compound, space group, theory, result
W2VO6, P42/mnm, r²SCAN, bulk modulus 267 GPa
Hf3Ga2, P4/mbm, PET-OMAD-S (machine-learned potential), energy of formation -0.5 eV/atom
Cu4PtAl5, P4/mmm, SOGGA11, energy of formation -0.3 eV/atom
BaMnBi2O8, C2/m, GGA-PBEsol, net moment 0.2 μB/atom